Computed values

At the TM level, the V_S[0] defect (2-fold site) in AlGaS2Se (space group Cm) (30-atom cell, from the pure elements) (remark: doubtful: it includes the strain energy of another functional's geometry) shows a defect formation enthalpy ΔH_f of 2.2 eV.
At the r2SCAN meta-GGA level, the CuPt5(010) surface (space group Cmmm) (17.4 Å film) shows an average DOS within approximately ±0.2 eV of the Fermi level of 1.028 states/eV per atom.
At the evGW0@r2SCAN level, 2H-barium nickel trioxide (space group P63/mmc) shows a theoretical widest DOS gap near the Fermi level E_F of 3.345 eV and a theoretical ε(lowest unoccupied) − ε(highest occupied) of 3.345 eV.
According to r2SCAN meta-GGA, the (100) surface of HfAsP (space group P4/nmm) (14.3 Å film) has an electron work function of 4.4 eV.
At the r2SCAN meta-GGA level, a thin film exposing the (110) face of AlCuNiTi (about 8 Å thick) shows an average DOS within approximately ±0.2 eV of the Fermi level of 0.613 states/eV per atom.
At the PBE0 level, InAl2Si3C3N3 (space group P31m) shows an E_mix (ref. AlSiCN and InSiCN, both P3m1) of -15.87 meV per atom.
According to DFT (PBEsol), CuRe2Co3Si3 (space group Amm2) (remark: doubtful: the cell and its end members may not have kept one structure) has an E_mix (ref. ReCoSi and CuCoSi, both P-62m) of 80.74 meV per atom.
According to HSE06 hybrid DFT, Ca4GeTe3S2 (space group P1) has a median energy of optical excitations of 5.422 eV and an E_mix (ref. Ca4GeS5 and Ca4GeTe5, both I4) of 51.99 meV per atom.